Calculated properties

formula  space group  functional  remark  result
monoclinic K3Co2F7  C2, monoclinic  r²SCAN+U  -  gap slope with pressure -13.8 meV/GPa; calculated gap slope with log volume 0.86 eV; calculated least direct gap slope with log volume 0.84 eV; log moment slope with log volume 0.05; hydrostatic bulk modulus 62.3 GPa
orthorhombic Sm2ZrS5  Pnma, orthorhombic  r²SCAN  4f levels left out  gap slope with pressure -15.0 meV/GPa; calculated gap slope with log volume 1.29 eV; calculated least direct gap slope with log volume 1.29 eV; hydrostatic bulk modulus 86.4 GPa
monoclinic InSnF3  P21/m, monoclinic  r²SCAN+rVV10  -  gap slope with pressure -458 meV/GPa; calculated gap slope with log volume 7.38 eV; hydrostatic bulk modulus 16.1 GPa
tetragonal Ti2Pt2AlSb  I-42d, tetragonal  r²SCAN  -  gap slope with pressure 5.9 meV/GPa; calculated gap slope with log volume -0.89 eV; calculated least direct gap slope with log volume -0.89 eV; hydrostatic bulk modulus 150 GPa